Formula & Space group & Functional & Remark & Hole mass (harmonic mean over directions) [m_e] \\
\hline
Pb2AlBiO6 & Fm-3m & DFT (PBEsol) & doubtful & 1.362 \\